First-principles data

According to LDA on PBEsol geometries, antisite disorder in Al3V (I4/mmm) (D022 structure, long-range order parameter 0.75, where 1 is ordered and 0 random, begun with parallel moments) has a density of states at the Fermi level of 0.49 states/(eV atom) and an energy above the perfect crystal of 0.115 eV/atom.

According to LDA on PBEsol geometries, randomly placed F atoms on C sites in WC (P-6m2) (2.9 per 100 lattice sites, or 6% of the C sites) has a density of states at the Fermi level of 0.26 states/(eV atom).

According to r2SCAN meta-GGA, a self-supporting film (orientation (100), thickness 0.44 nm) of cubic OsSi (Pm$\bar{3}$m, No. 221) (3-layer slab, Si-terminated on both sides) has a density of states at the Fermi level of 0.367 states/(eV atom).

At the DFT (PBEsol) level, In randomly substituted for W in cubic W (Im$\bar{3}$m, No. 229) (concentration of 12.0 per 100 host sites) shows a density of states at the Fermi level of 0.46 states/(eV atom).

According to DFT (PBEsol), Ar randomly substituted for Si in orthorhombic TiSi$_{2}$ (Fddd, No. 70) (9% of Si sites, equivalent to 6.2 per 100 total lattice sites) (remark: many defects may have changed form on relaxing) has a density of states at the Fermi level of 0.44 states/(eV atom).

At the r2SCAN on PBEsol geometries level, randomly placed Sb atoms on Al sites in RuAl (Pm-3m) (6.1 per 100 lattice sites, or 12% of the Al sites) shows a density of states at the Fermi level of 0.69 states/(eV atom).

At the DFT (PBEsol) level, random vacancies on the Al sublattice of cubic ScAl$_{2}$ (Fd$\bar{3}$m, No. 227) (9% of Al sites, equivalent to 5.9 per 100 total lattice sites) shows a density of states at the Fermi level of 0.78 states/(eV atom).

At the PBEsol on rescaled r2SCAN geometries level, a freestanding nanowire (growth direction [100], diameter 2.04 nm) of cubic Ta (Im$\bar{3}$m, No. 229) (60 atoms per unit cell) shows a density of states at the Fermi level of 1.24 states/(eV atom).

At the DFT (PBEsol) level, F randomly substituted for Ni in cubic AlNi (Pm$\bar{3}$m, No. 221) (6% of Ni sites, equivalent to 2.8 per 100 total lattice sites) (remark: many defects may have changed form on relaxing) shows a density of states at the Fermi level of 0.38 states/(eV atom).

According to LDA on PBEsol geometries, Zn randomly substituted for Cu in cubic Cu (Fm$\bar{3}$m, No. 225) (concentration of 12.0 per 100 host sites) has a density of states at the Fermi level of 0.29 states/(eV atom).

At the r2SCAN meta-GGA level, a freestanding nanowire (growth direction [100], diameter 1.69 nm) of cubic RhSi (P2$_{1}$3, No. 198) (82 atoms/cell, cell formula Rh$_{41}$Si$_{41}$) (remark: partly reconstructed from the ideal cut) shows a density of states at the Fermi level of 0.324 states/(eV atom).

According to r2SCAN meta-GGA, a freestanding nanowire (growth direction [111], diameter 2.15 nm) of cubic ScAl$_{3}$ (Pm$\bar{3}$m, No. 221) (151 atoms/cell, cell formula Al$_{113}$Sc$_{38}$) has a density of states at the Fermi level of 0.427 states/(eV atom).

According to DFT (PBEsol), Rh randomly substituted for Co in cubic CoSi$_{2}$ (Fm$\bar{3}$m, No. 225) (9% of Co sites, equivalent to 2.9 per 100 total lattice sites) has a density of states at the Fermi level of 0.32 states/(eV atom).

According to RPBE on rescaled r2SCAN geometries, a freestanding nanowire (growth direction [100], diameter 0.73 nm) of orthorhombic PdSi (Pnma, No. 62) (16 atoms/cell, cell formula Pd$_{8}$Si$_{8}$) (remark: partly reconstructed from the ideal cut) has a density of states at the Fermi level of 0.591 states/(eV atom).

According to DFT (PBEsol), La randomly substituted for Si in tetragonal LaSi$_{2}$ (I4$_{1}$/amd, No. 141) (9% of Si sites, equivalent to 6.2 per 100 total lattice sites) (remark: from only two cells; the lattice partly rebuilt itself on relaxing; a cell changed shape, which a film might not allow) has a density of states at the Fermi level of 0.54 states/(eV atom).

At the DFT (PBEsol) level, F atoms randomly occupying interstitial sites in tetragonal Al$_{2}$Cu (I4/mcm, No. 140) (concentration of 11.9 per 100 host sites) (remark: a cell changed shape, which a film might not allow) shows a density of states at the Fermi level of 0.26 states/(eV atom).

According to r2SCAN meta-GGA, a self-supporting film (orientation (0001), thickness 1.76 nm) of hexagonal NbSi$_{2}$ (P6$_{2}$22, No. 180) (number of atomic layers N = 8) has a density of states at the Fermi level of 0.578 states/(eV atom).

At the LDA on PBEsol geometries level, V randomly substituted for Mo in cubic Mo (Im$\bar{3}$m, No. 229) (concentration of 25.0 per 100 host sites) shows a density of states at the Fermi level of 0.52 states/(eV atom).

At the DFT (PBEsol) level, random vacancies on the Zr sublattice of cubic AlZr$_{3}$ (Pm$\bar{3}$m, No. 221) (8% of Zr sites, equivalent to 5.8 per 100 total lattice sites) shows a density of states at the Fermi level of 0.81 states/(eV atom).

According to PBEsol + non-self-consistent spin-orbit coupling on rescaled r2SCAN geometries, a self-supporting film (orientation (110), thickness 0.85 nm) of cubic Al$_{2}$Au (Fm$\bar{3}$m, No. 225) (number of atomic layers N = 4) has a density of states at the Fermi level of 0.454 states/(eV atom).

At the PBEsol on rescaled r2SCAN geometries level, a free-standing 0.7 nm thick (110) film of Nb (Im-3m) (3 atomic layers, with 6.4 N atoms/nm² adsorbed in an ordered layer on the top face) shows a density of states at the Fermi level (per atom of the conductor) of 1.07 states/(eV atom).

At the r2SCAN meta-GGA level, a free-standing 0.48 nm diameter [10-10] nanowire of Re (P63/mmc) (6 atoms per repeat) (remark: magnetic here, unlike the bulk, perhaps spuriously; functionals differ widely on its moments; another spin state competes; another spin state is nearly tied, and may conduct very differently) shows a density of states at the Fermi level of 0.448 states/(eV atom).

At the RPBE on rescaled r2SCAN geometries level, a self-supporting film (orientation (010), thickness 3.89 nm) of orthorhombic HfSi$_{2}$ (Cmcm, No. 63) (26 atomic layers thick, Si surface and Hf subsurface layers on each side, 2.10 Å apart before relaxation) shows a density of states at the Fermi level of 0.279 states/(eV atom).